amorphous InGaZnO4 of low density (4.75 g/cm³), In atom (bonded to 6 O; 3.67 Å from the defect) at interstitial H (charge +1; as a hydroxyl; nearest metals Zn at 2.4 Å, Zn at 2.4 Å, Ga at 2.7 Å, In at 2.9 Å and Zn at 3.4 Å)
functional: r2SCAN
remark: not checked against measurements; a learned potential made the glass; without the cell's charged background, about 0.2 eV higher per unit of positive charge; with the core hole its sign may differ
initial-state indium 1s core-electron binding energy minus its mean value in the film without defects: 0.29 eV
initial-state In 1s core-level binding energy shift relative to the same atom in the defect-free structure: 0.09 eV